DFT results

formula & space group & functional & result \\
\hline
CaLa2Pd3 & P4/mmm & r²SCAN & quadrupole coupling size (La) 11.8 MHz; highest NQR line (La) 2.53 MHz \\
Eu2 Lu1 S3 & P$\bar{3}$m1, No. 164 & r²SCAN & quadrupole coupling size (Lu) 203 MHz; highest NQR line (Lu) 43.6 MHz \\
Ga1 Ni1 Ta4 & P4/mcc, No. 124 & r²SCAN & quadrupole coupling size (Ni) 30.0 MHz; highest NQR line (Ni) 15.0 MHz; field gradient Vzz (Ga) 5.00 ×10²¹ V/m²; field gradient's asymmetry (Ga) 0.00; quadrupole coupling size (Ga) 20.7 MHz; highest NQR line (Ga) 10.3 MHz \\
Cl4 I2 Pa1 Rb2 & I4/mmm, No. 139 & r2SCAN+rVV10 & quadrupole coupling size (I) 90.4 MHz; highest NQR line (I) 27.1 MHz; field gradient Vzz (Cl) -0.70 ×10²¹ V/m²; field gradient's asymmetry (Cl) 0.53; quadrupole coupling size (Cl) 1.37 MHz; highest NQR line (Cl) 0.718 MHz \\
Co1 O5 Pa1 Sr1 & C2/c, No. 15 & r2SCAN+U & quadrupole coupling size (Co) 155 MHz; highest NQR line (Co) 31.9 MHz \\
Au1 Ca1 Mg2 & Cmcm, No. 63 & r²SCAN & quadrupole coupling size (Mg) 4.52 MHz; highest NQR line (Mg) 1.21 MHz \\
La3Ga5ZrO14 & P321 & r²SCAN & quadrupole coupling size (Zr) 25.8 MHz; highest NQR line (Zr) 7.74 MHz \\
Cl3 Eu1 Rb1 & Pnma, No. 62 & r2SCAN+rVV10 & quadrupole coupling size (Eu) 29.6 MHz; highest NQR line (Eu) 7.97 MHz \\
Al2 S2 Se2 Sr1 & Cccm, No. 66 & r2SCAN+rVV10 & quadrupole coupling size (Al) 4.08 MHz; highest NQR line (Al) 1.20 MHz; field gradient Vzz (Se) -11.7 ×10²¹ V/m²; field gradient's asymmetry (Se) 0.61; field gradient Vzz (S) -4.75 ×10²¹ V/m²; field gradient's asymmetry (S) 0.69 \\
Ba2Pt6AlSi & R-3m & r²SCAN & quadrupole coupling size (Al) 16.4 MHz; highest NQR line (Al) 4.93 MHz; field gradient Vzz (Si) 4.24 ×10²¹ V/m²; field gradient's asymmetry (Si) 0.00 \\
Cl9 Ge1 Mn2 Tl3 & P$\bar{3}$m1, No. 164 & r2SCAN+U+rVV10 & quadrupole coupling size (Ge) 0.561 MHz; highest NQR line (Ge) 0.093 MHz \\
Ca1 Ga2 Se4 & Cccm, No. 66 & r2SCAN+rVV10 & quadrupole coupling size (Ga) 9.99 MHz; highest NQR line (Ga) 5.27 MHz \\
Pd3Zn3Al2 & P-62m & r²SCAN & quadrupole coupling size (Zn) 15.7 MHz; highest NQR line (Zn) 4.54 MHz; field gradient Vzz (Al) 0.19 ×10²¹ V/m²; field gradient's asymmetry (Al) 0.00; quadrupole coupling size (Al) 0.678 MHz; highest NQR line (Al) 0.204 MHz \\
Br5 K1 Mg1 Zn1 & C2/c, No. 15 & r2SCAN+rVV10 & quadrupole coupling size (Mg) 6.29 MHz; highest NQR line (Mg) 1.81 MHz; field gradient Vzz (Zn) -1.14 ×10²¹ V/m²; field gradient's asymmetry (Zn) 0.48; quadrupole coupling size (Zn) 3.35 MHz; highest NQR line (Zn) 0.965 MHz \\
Ca1 Mg1 N3 Ta1 & P2$_1$/m, No. 11 & r²SCAN & quadrupole coupling size (Mg) 8.10 MHz; highest NQR line (Mg) 2.43 MHz; field gradient Vzz (Ta) 9.04 ×10²¹ V/m²; field gradient's asymmetry (Ta) 0.65; quadrupole coupling size (Ta) 693 MHz; highest NQR line (Ta) 142 MHz \\
Ca2 Cl7 Cs1 Rb2 & I4/mmm, No. 139 & r2SCAN+rVV10 & quadrupole coupling size (Rb) 8.13 MHz; highest NQR line (Rb) 4.07 MHz; field gradient Vzz (Ca) -0.36 ×10²¹ V/m²; field gradient's asymmetry (Ca) 0.00; quadrupole coupling size (Ca) 0.352 MHz; highest NQR line (Ca) 0.075 MHz \\
Cr1 Ga2 Pt8 & C2/m, No. 12 & r²SCAN & quadrupole coupling size (Ga) 22.8 MHz; highest NQR line (Ga) 11.8 MHz \\
Ca2 Cu1 Ir2 & Immm, No. 71 & r²SCAN & quadrupole coupling size (Cu) 24.7 MHz; highest NQR line (Cu) 12.7 MHz \\
Cs1 F6 Na1 Pu1 & P$\bar{3}$1c, No. 163 & r2SCAN+U & quadrupole coupling size (Na) 0.714 MHz; highest NQR line (Na) 0.401 MHz; field gradient Vzz (F) 3.43 ×10²¹ V/m²; field gradient's asymmetry (F) 0.07 \\
SrCu2F6 & C2/m & r2SCAN+U & quadrupole coupling size (Cu) 131 MHz; highest NQR line (Cu) 65.6 MHz \\
Ni5 Sb2 Sr1 & Immm, No. 71 & r²SCAN & quadrupole coupling size (Sb) 129 MHz; highest NQR line (Sb) 35.5 MHz \\
LaSc2Zn6 & P6/mmm & r²SCAN & quadrupole coupling size (Sc) 11.7 MHz; highest NQR line (Sc) 2.51 MHz; field gradient Vzz (Zn) 6.70 ×10²¹ V/m²; field gradient's asymmetry (Zn) 0.07; quadrupole coupling size (Zn) 19.8 MHz; highest NQR line (Zn) 5.92 MHz \\
Ca1 Co1 N1 P1 & P4/nmm, No. 129 & r²SCAN & quadrupole coupling size (N) 0.787 MHz; highest NQR line (N) 0.590 MHz \\
SrAu2Zn3 & P6/mmm & r²SCAN & quadrupole coupling size (Zn) 17.7 MHz; highest NQR line (Zn) 4.99 MHz \\